F/RuSi(110), CsCl-type substrate, one adsorbed F atom per cell (slab supercell with a 96 Å² surface area per side) was studied in PBEsol + Boltzmann transport (remark: the same calculation in r2SCAN missed its lab check on pure metals; a wider cell would probably scatter more), where its drift-momentum loss fraction 1 − p on electron scattering (specular = 0) equals 0.331, its surface-scattering contribution to the resistivity–thickness product per surface, thick-film limit, averaged over current directions equals 10.26 μΩ cm nm, its (ρ − ρ_bulk)·d per surface of a thick film, current parallel to [001] equals 5.91 μΩ cm nm, its (ρ − ρ_bulk)·d per surface of a thick film, current parallel to [1-10] equals 14.62 μΩ cm nm, its diffuse surface scattering cross section per defect equals 7.3 Å² and its ρt (defective) − ρt (clean), scaled to an areal defect density of 1 nm⁻² equals 2.25 μΩ cm nm.

N2* on NH-precovered Mo(110), 12.5 NH nm⁻² (slab cell with a surface area of 1.12 nm²) was studied in RPBE//rev-vdW-DF2 (remark: the same calculation in rev-vdW-DF2 missed its lab check on clean surfaces), where its binding energy to the surface (negative if bound) equals 0.01 eV and its weakening of adsorption relative to the clean surface (positive if weaker) equals 0.78 eV.